Simulation summary

Q: What does the Bethe-Salpeter equation (on r2SCAN's bands) give for CdHg2Cl2F4 (space group P-3m1)?
A: The binding energy of the lowest singlet exciton by the Bethe-Salpeter equation is 0.425 eV, the height of the first bright exciton above the lowest singlet is 0.000 meV, the total oscillator strength of the first bright exciton is 0.64 per nm³, the best-polarised oscillator strength of the first bright exciton is 1.0 per nm³ and the height of the lowest singlet exciton above the lowest triplet is 111.6 meV.